Calculations on a superlattice of alternating (111) layers of perovskite BaTiO3 and CaTiO3 (1/1 cation-layer stacking, stress-free) with HSE06 on r2SCAN+rVV10 geometries (remark: not checked against measurements) yield an E_form from 0.5 perovskite-type BaTiO3 and 0.5 perovskite-type CaTiO3 of 207.4 meV per formula unit.